Calculated properties

monoclinic hafnia [No. 14], Ca_{Hf}–F_{O} center, charge 0, spin 1/2, on the O site with 3 Hf at a mean 2.08 Å, about C1 symmetry, nucleus: Hf with 7 O at 2.02 to 2.34 Å, 2.04 Å from the atom with the most spin by r2SCAN on HSE06 geometries (remark: this charge is never the stable one; the isotropic part lacks core polarization) -> ¹⁷⁷Hf Fermi contact hyperfine interaction -23.3 MHz, axial part (A∥ − A_iso)/2 of the ¹⁷⁷Hf hyperfine tensor -1.02 MHz
HZO [No. 7], F_{O}–W_{Hf} center, polar orthorhombic phase, Hf and Zr in alternate (001) planes, charge -1, spin 1, on the O site with 2 Hf and 1 Zr at a mean 2.11 Å, about C1 symmetry, nucleus: Hf with 7 O at 2.06 to 2.21 Å, 3.18 Å from the atom with the most spin by PBEsol on HSE06 geometries (remark: hardly checked against measurements for such a metal; the isotropic part lacks core polarization) -> ¹⁷⁷Hf Fermi contact hyperfine interaction 4.34 MHz, axial part (A∥ − A_iso)/2 of the ¹⁷⁷Hf hyperfine tensor 0.69 MHz
monoclinic ZrO2 [P21/c], F on O's site next to Hf on Zr's site, charge 0, spin 1/2, on the O site with 3 Zr at a mean 2.09 Å, about C1 symmetry, nucleus: Hf with 6 O at 2.04 to 2.24 Å and 1 F at 2.12 Å, part of the defect, 4.18 Å from the atom with the most spin by HSE06 hybrid DFT (remark: hardly checked against measurements for such a metal; the isotropic part lacks core polarization) -> ¹⁷⁷Hf Fermi contact hyperfine interaction -0.60 MHz, axial part (A∥ − A_iso)/2 of the ¹⁷⁷Hf hyperfine tensor -0.06 MHz
wurtzite AlN [P63mc], Hf on Al's site next to S on N's site, charge +1, spin 1/2, about Cs symmetry, nucleus: Hf with 4 N at 2.03 to 2.40 Å and 1 S at 2.41 Å, part of the defect and with the most spin by PBEsol on HSE06 geometries (remark: hardly checked against measurements for such a metal; the orbital term is left out, and may be large; the isotropic part lacks core polarization) -> ¹⁷⁷Hf Fermi contact hyperfine interaction -21.1 MHz, axial part (A∥ − A_iso)/2 of the ¹⁷⁷Hf hyperfine tensor -11.3 MHz